formula	symmetry	case	functional	computed band gap [eV]	measured
AlB2-type ScB₂	-	-	hybrid DFT (HSE06)	0.00	band gap 0 eV (a metal, no gap)
PdGeS₂Se	No. 12	-	DFT (LDA)	0.91	-
La2MnRu3As4	P-4m2	on the lattice of La2MnCo3As4	DFT (r2SCAN)	0.00	-
Al₄Mg₄CaSrN₈	No. 1	+1.5% biaxial strain parallel to (001)	hybrid DFT (HSE06)	3.45	-
Si₅CSn₄	No. 160	-	hybrid DFT (HSE06)	0.00	-
zinc-blende CdS	No. 216	-	r2SCAN0	3.10	band gap 2.53 eV (zincblende)
W₄S₃Se₅	No. 6	+1.6% biaxial strain parallel to (001)	HSE06@PBE	1.20	-
TaRu3	Pmm2	-	LDA (VWN)	0.00	-